Calculated properties

a-SiO₂ with a surface OH coverage of 4.1 per nm², reaction O-[C3H9Si]* + TaCl5 → O-TaCl4* + [C3H9Si]Cl at a full inhibitor layer of (dimethylamino)trimethylsilane (bound by SiMe3(NMe2) + H* → SiC3H9* + C2H7N; 2.8 per nm²), less one molecule per cell,, A = 1.45 nm² per cell | rev-vdW-DF2//r²SCAN+rVV10 (remark: not checked against measurements; one patch of a glass that a learned potential made; the slab has a lower form) | transition-state energy (relative to the separated reactants): 1.11 eV | activation barrier (from the adsorbed state): 1.73 eV | reaction energy (from the separated reactants to the adsorbed products): 0.00 eV | reaction energy (from the separated reactants to the separated products): -0.26 eV